Computed values

## dimagnesium silicate (Mg2SiO4) (Fd-3m), +3% (110) biaxial strain
r²SCAN+D4 results
calculated E_g (direct): 5.383 eV
experiment: unstrained Mg2SiO4 (forsterite, Pnma): band gap = 7.8 eV

## NaAg3ZrSe4 (P-43m), -2% (111) biaxial strain
HSE06 results
calculated E_g (direct): 2.641 eV

## HgCdTe2 (Cm)
r²SCAN-L results
calculated E_g (direct): 0.177 eV

## Ag2GeTe2S (Cmc2_1), pressure: 1 GPa
HSE06 results
calculated E_g (direct): 0.961 eV

## Sr3In2O6 (I4/mmm), fixed Sr3Ga2O6 cell
HSE06 results
calculated E_g (direct): 4.243 eV

## sodium yttrium sulfide (NaYS2) (R-3m)
HSE06 results
calculated E_g (direct): 4.184 eV

## LiSr2AuO4 (P4/mmm)
HSE03+SOC results
calculated E_g (direct): 2.879 eV
orientationally averaged effective hole mass (harmonic average): 1.416 m_e
Hill-averaged shear modulus G_H: 47.22 GPa
aggregate Young's modulus Y (VRH): 121.6 GPa
c11: 248.5 GPa
c12: 46.40 GPa

## NaY2AgSe4 (P2/m), -3% uniaxial strain along [010], other dimensions held
HLE17 results
calculated E_g (direct): 2.363 eV

## MgCd2S3 (I-4m2)
r2SCAN results
calculated E_g (direct): 2.200 eV

## Ga2BP3 (Cmc2_1), [010] axis strained uniaxially by -0.75%
PBEsol results
calculated E_g (direct): 1.439 eV

## Ba4PbO5 (I4)
HSE06 results
calculated E_g (direct): 3.804 eV

## NaMgBi (F-43m)
HSE06 results
calculated E_g (direct): 0.579 eV

## BeAg2SnS4 (I-4)
HSE06 results
calculated E_g (direct): 2.077 eV

## Al4As3Sb (R3m), fixed Ga4As3Sb cell
HSE06 results
calculated E_g (direct): 1.533 eV

## β-trigermanium tetranitride, (10-10) plane strained biaxially by -3%, remaining dimensions unchanged
evGW0@r²SCAN results
calculated E_g (direct): 4.846 eV

## CsAuMgTe2 (Cmme), +1.5% (010) biaxial strain
RS-DDH results
calculated E_g (direct): 3.708 eV

## Al4PAs2Sb (I-42m)
DD-RSH-CAM results
calculated E_g (direct): 1.813 eV

## Rb2Cs2HgP2 (R-3m)
BLYP results
calculated E_g (direct): 0.849 eV

## Ca3Ga3Ge2SbO14 (P321)
DD-r²SCANH+SOC results
calculated E_g (direct): 6.860 eV

## In3Ga2As5 (R3m), +1.5% (0001) biaxial strain
r2SCAN results
remark: doubtful: the gap is so narrow that the bands may be crossed or inverted
calculated E_g (direct): 0.132 eV

## Zr3S2Se4 (P-3m1)
rVV10+SOC results
remark: doubtful: the gap is so narrow that the bands may be crossed or inverted
calculated E_g (direct): 0.478 eV

## CsLiGeF6 (P312), fixed RbLiGeF6 cell
B3LYP+SOC results
calculated E_g (direct): 8.602 eV

## germanium disulphide (GeS2) (P4_2/nmc)
LDA (VWN) results
calculated E_g (direct): 1.158 eV

## YSc3Ga2N6 (P2/m), fixed YSc3In2N6 cell
PBEsol results
calculated E_g (direct): 0.394 eV

## Al2AsSb (P-4m2), +1.2% (001) biaxial strain
HSE06 results
calculated E_g (direct): 1.348 eV
energy relative to the unstrained structure: 2.318 meV atom⁻¹
average in-plane normal stress (+ tensile, − compressive): 1.180 GPa

## K2H6GeO6 (R-3), on the lattice of K2H6PbO6
r2SCAN results
calculated E_g (direct): 4.709 eV

## Cd2Zn3Se3Te2 (R3m), -1% (11-20) biaxial strain
HISS+SOC results
calculated E_g (direct): 0.995 eV
energy relative to the unstrained structure: 1.716 meV atom⁻¹
average in-plane normal stress (+ tensile, − compressive): -1.008 GPa

## Na2TaNbO6 (Imm2)
HISS results
calculated E_g (direct): 4.346 eV

## chalcopyrite zinc silicon diphosphide (I-42d), -3% [110] uniaxial strain, lateral dimensions fixed
HSE06 results
calculated E_g (direct): 1.924 eV
energy relative to the unstrained structure: 10.22 meV atom⁻¹
uniaxial stress σ (positive in tension): -5.712 GPa
experiment: unstrained ZnSiP2 (chalcopyrite, I-42d): smallest direct gap = 2.96 eV (298 K, at Gamma)

## Cd5SSe3Te (R3m), pressure: 2 GPa
TPSS results
calculated E_g (direct): 0.204 eV

## SrBiSe3 (C2/m)
LDA results
calculated E_g (direct): 1.283 eV

## K2LiSb (F-43m)
HSE06 results
calculated E_g (direct): 1.652 eV